Calculated properties

Formula, Case, Theory, Remark, Shortest edge length of the pseudo-cubic unit cell [Å], Second-longest pseudocubic lattice parameter [Å], Longest pseudocubic lattice parameter [Å]
"HfO2, o-phase, Pbca, antipolar", "clamped to the polar phase's (011) plane at -1% biaxial strain, in its own lowest orientation", LDA, not checked against measurements, 4.953, 4.998, 5.131
"o-Hf0.5Zr0.5O2 (Pca2₁, polar)", "clamped to the polar phase's (111) plane at +2% biaxial strain, in its own lowest orientation, one quasi-random Hf16Zr16O64 cell", PBEsol, not checked against measurements, 5.076, 5.088, 5.290
antipolar orthorhombic Pbca Hf0.5Zr0.5O2 with a germanium cation fraction of 6.25%, "clamped to the polar phase's (111) plane at +3% biaxial strain, in its own lowest orientation, one quasi-random Hf15Zr15Ge2O64 cell", LDA, not checked against measurements, 5.029, 5.058, 5.242